Calculated properties

Compound & Symmetry & System & Functional & Result \\
\hline
Al8 Hf2 Mg1 Zn1 & Pmm2 & - & DFT (r2SCAN) & magnetization M 0.00 Bohr magnetons per atom \\
Cs1 I1 Sn15 Te15 & P1 & - & r2SCAN+rVV10 & E$_{form}$ -0.33 eV per atom \\
Sc3HfN3 & Pm-3m & - & DFT (r2SCAN) & shear modulus μ 141 GPa; modulus of elasticity in tension 341 GPa \\
S1 Se3 Sn2 Sr8 & C2/m & - & DFT (r2SCAN) & K$_0$ 34 GPa \\
S3 Te1 Zn4 & R3m & - & DFT (r2SCAN) & crystal density 4.65 g/cm³; formation energy with respect to competing phases 64 meV atom⁻¹; cohesive energy per atom 2.93 eV per atom \\
Al2 Br3 P1 & I$\bar{4}$2d & Si replacing P (SiP) & the study of a defect (r2SCAN, against HSE06's band edges, with one trapped carrier's self-interaction removed) & energy of formation of the defect with the Fermi energy at the gap centre, in the growth limit that favours it 0.89 eV \\
Mn16 Nb15 Si1 & Fm$\bar{3}$m & - & DFT (r2SCAN) & crystal density 8.53 g/cm³; cohesive energy per atom 4.76 eV per atom; density of states at the Fermi level 0.25 per eV per atom \\
Al1 Ge1 Se3 Si1 Zr3 & Pm & - & DFT (r2SCAN) & crystal density 6.16 g/cm³; formation energy with respect to competing phases 8 meV atom⁻¹; cohesive energy per atom 5.25 eV per atom; density of states at the Fermi level 0.17 per eV per atom \\
InTaSe2 & P-6m2 & - & DFT (r2SCAN) & E$_{form}$ -0.75 eV per atom \\
C4 Hf1 Mo2 Ta1 & Pnnm & - & DFT (r2SCAN) & E$_{form}$ -0.47 eV per atom \\
Fe3 Ga1 Se2 & P6$_3$/mmc & - & DFT (r2SCAN) & shear modulus μ 13 GPa; modulus of elasticity in tension 35 GPa \\
Fe6 Mn6 O32 Zn11 & C2/m & - & r2SCAN+U & E$_{form}$ -1.76 eV per atom \\